First-principles data

cubic TaMoNiAl [F-43m]
functional: PET-OMat-S (machine-learned potential)
energy of formation: -0.2 eV per atom

L12 Fe3Pt
functional: AM05
energy of formation: 0.0 eV per atom

Re3S4Se2 [P3m1]
functional: rev-vdW-DF2
energy of formation: -0.3 eV per atom

orthorhombic ordered Hg0.25Zn0.75S [Amm2], Imm2 configuration
functional: r²SCAN
energy of formation: -0.8 eV per atom

rhombohedral BaPbBr [R-3m]
functional: vdW-DF-cx
energy of formation: -1.5 eV per atom

YSc2Pb4 [Immm]
functional: r²SCAN
energy of formation: -0.4 eV per atom

tetragonal MgScZr [I4mm]
functional: MS0
energy of formation: -0.1 eV per atom

cubic TiTaFeCo [F-43m]
functional: HSE06
remark: doubtful: it includes the strain energy of another functional's geometry
energy of formation: -0.2 eV per atom